{"formula": "Li4GaCr3O8", "sg": "P2/m", "xc": "r2SCAN+U", "magnetization M [μB per atom]": 0.0}
{"formula": "La3MnO6", "sg": "Cmc21", "xc": "r2SCAN+U", "magnetization M [μB per atom]": 0.4}
{"formula": "hexagonal Sc6PtSe2", "sg": "P-62m, No. 189", "xc": "r²SCAN", "magnetization M [μB per atom]": 0.1}
{"formula": "Cs2YMg3F12", "sg": "R-3m", "xc": "r²SCAN", "magnetization M [μB per atom]": 0.1}
{"formula": "monoclinic VPd2Pt", "sg": "P21/m, No. 11", "xc": "r²SCAN", "magnetization M [μB per atom]": 0.0}
{"formula": "rhombohedral Ag3ThBr8", "sg": "R-3m, No. 166", "xc": "r2SCAN+rVV10", "magnetization M [μB per atom]": 0.1}
{"formula": "cubic K4PbNp3O12", "sg": "Im-3m, No. 229", "xc": "r2SCAN+U", "magnetization M [μB per atom]": 0.0}
{"formula": "tetragonal Sc4CuIn3", "sg": "P4/mmm, No. 123", "xc": "r²SCAN", "magnetization M [μB per atom]": 0.0}
{"formula": "monoclinic La2Cu2Si", "sg": "C2/m, No. 12", "xc": "r²SCAN", "magnetization M [μB per atom]": 0.1}
{"formula": "Y4Fe3C5", "sg": "C2/m", "xc": "r²SCAN", "magnetization M [μB per atom]": 0.0}
{"formula": "hexagonal Zr5Bi3", "sg": "P63/mcm, No. 193", "xc": "r²SCAN", "magnetization M [μB per atom]": 0.2}
{"formula": "tetragonal FeNi4Pt4", "sg": "I4/mmm, No. 139", "xc": "r²SCAN", "magnetization M [μB per atom]": 0.9}
{"formula": "trigonal CaCu2F9", "sg": "P321, No. 150", "xc": "r²SCAN", "magnetization M [μB per atom]": 0.0}
{"formula": "Cs3Rh2O6", "sg": "R-3", "xc": "r²SCAN", "magnetization M [μB per atom]": 0.3}
{"formula": "trigonal K2U(PO4)2", "sg": "P-3, No. 147", "xc": "r2SCAN+U", "magnetization M [μB per atom]": 0.2}
{"formula": "rhombohedral Ca2CeWO6", "sg": "R-3, No. 148", "xc": "r2SCAN+U", "magnetization M [μB per atom]": 0.2}